Computed values

[LDA on r²SCAN+rVV10 geometries] a free-standing (100) film of 8 cation layers cut from tetragonal (P42/nmc) Hf0.5Zr0.5O2, indexed on a 3.6 × 3.6 × 5.2 Å cell, Hf and Zr in alternate planes, bare (remark: not checked against measurements; it may have no barrier to the lower form; only metastable): surface energy (mean of both faces) = 1.83 J/m², energy relative to the bulk monoclinic (P21/c) phase = 614.6 meV per cation
[HSE06] monoclinic ZrO2, Pd replacing Zr, spin magnetic moments of 0 and 1 μB in charge states 0 and -1, respectively: mass-weighted displacement ΔQ between the charge states (0/-1) = 1.97 amu^½ Å, largest displacement of an atom between the charge states (0/-1) = 0.24 Å
[G0W0@ωB97X-D3(BJ)//ωB97X-D3(BJ)] gaseous WSCl4, name: tetrachlorosulfidotungsten (remark: not checked against measurements): binding energy of occupied level 1 (counted from the highest, with levels of like energy grouped) = 10.9 eV, binding energy of occupied level 2 (counted from the highest, with levels of like energy grouped) = 11.0 eV, binding energy of occupied level 3 (counted from the highest, with levels of like energy grouped) = 11.7 eV, binding energy of occupied level 4 (counted from the highest, with levels of like energy grouped) = 12.7 eV, binding energy of occupied level 5 (counted from the highest, with levels of like energy grouped) = 13.0 eV, binding energy of occupied level 6 (counted from the highest, with levels of like energy grouped) = 13.5 eV
[harmonic transition-state theory on r²SCAN+rVV10//rev-vdW-DF2] reaction Ru(dmpd)2* → Ru(dmpd)* + dmpd* on Ru(10-15) precovered with 5.9 CO per nm², 1.69 nm² cell, dmpd: 2,4-dimethylpentadienyl (remark: the same calculation in rev-vdW-DF2 missed its lab check on clean surfaces' barriers; a lower path may have been missed; any barrier to entering the layer is left out; DFT didn't follow the whole path; may be too fast, as any rise to the separated fragments isn't counted): log10 of the reaction probability per collision from the gas (300 °C, if the layer doesn't block it) = 0.0
[r²SCAN on HSE06 geometries] cubic BN, Mn replacing B, charge +1, spin 1/2, about D2d symmetry, nucleus: N with 3 B at 1.55 to 1.57 Å and 1 Mn at 1.75 Å, 1.75 Å from the atom with the most spin, mean of 4 alike (remark: the sign means little, as η is near 1): quadrupole coupling eQVzz/h of ¹⁴N = -0.20 MHz
[r²SCAN+rVV10] bare, unpassivated (001) surface of the C54 polymorph of TiSi2, Cl atom (bonded to Ti of the surface; one of 3 alike) of reacted GaCl3 (split into Ga (on Si) and 3 × Cl (on Ti)), adsorbate coverage of 0.64 per nm² (remark: the thin slab distorts; the surface is metastable, as it has a lower form; other products may be lower): bond length Cl-Ti (to the surface) = 2.32 Å, height above the adsorbate-free surface's top heavy atom = 2.4 Å
[r²SCAN ΔSCF on r²SCAN+rVV10 geometries] amorphous Ta2O5 surface at a coverage of 4.7 OH per nm², O atom (in C9H21O3Ti; bonded to C and Ti; accepting an H bond from O; one of 3 alike) of the adsorbed product of the step O-H* + Ti(OiPr)4 → O-Ti(OiPr)3* + iPrOH, adsorbate coverage of 0.79 per nm² (remark: not checked against measurements; one small patch, and a learned potential made the glass; the surface is metastable, as it has a lower form; the product may have lower forms): core-level O 1s binding-energy shift (relative to O bonded to C and Ti in gaseous Ti(OiPr)4) = -0.57 eV, initial-state part of the O 1s shift (relative to O bonded to C and Ti in gaseous Ti(OiPr)4) = 0.54 eV, final-state (screening) part of the O 1s shift (relative to O bonded to C and Ti in gaseous Ti(OiPr)4) = -1.11 eV
[r²SCAN with half a core hole] low-density non-crystalline InGaZnO4 (mass density 4.75 g/cm³), O atom (of a hydroxyl; neighbours In at 2.20 Å (which has 4 O), In at 2.25 Å (5 O), In at 2.34 Å (6 O); H at 0.972 Å; 0.97 Å from the defect) at interstitial H (charge +1; as a hydroxyl; nearest metals In at 2.5 Å, In at 2.6 Å, In at 2.7 Å, Zn at 2.9 Å and Ga at 3.2 Å) (remark: such values missed their lab check; a learned potential made the glass): shift of the onset of the O K-edge absorption (relative to the same atom without the defect) = 2.40 eV, shift of the centroid of the O K-edge absorption (relative to the same atom without the defect) = 1.35 eV
[r2SCAN] CoAl [Pm-3m, #221], Br bound to the Al vacancy, Br neighboring 8 Co and 6 Al, vacancy creation included, reference states: Br2(g) for added Br, elemental aluminum for removed Al (remark: not checked against measurements; run without spin, though r2SCAN would give the crystal moments): solution energy (without zero-point energy) = 6.18 eV, solution energy (with zero-point energy) = 6.19 eV
[r²SCAN+rVV10//rev-vdW-DF2] CH3CCHC adsorbed on Ir(100) (remark: the same calculation in rev-vdW-DF2 missed its lab check): formation energy (against CH4(g) and H2(g)) = 3.26 eV
[HSE06] wurtzite AlN, K replacing Al, charge -1, spin 1/2, about Cs symmetry, nucleus: Al with 4 N at 1.87 to 1.90 Å, 4.48 Å from the atom with the most spin, mean of 2 alike (remark: the isotropic part lacks core polarization): isotropic ²⁷Al hyperfine coupling a = 4.78 MHz, axial ²⁷Al hyperfine coupling b (A∥ = a + 2b) = 1.51 MHz
[ωB97M-V//r²SCAN+rVV10] SiMe3Cl adsorbed on bare anatase TiO2(001), coverage 0.78 per nm², reacted: split into SiC3H9 (on O) and Cl (on Ti), 1 Si-Cl bond opened (remark: not checked against measurements; the real surface's reconstruction is left out; the surface is metastable, as it has a lower form; other products may be lower): reactive adsorption energy from the gas (negative if exothermic) = -2.38 eV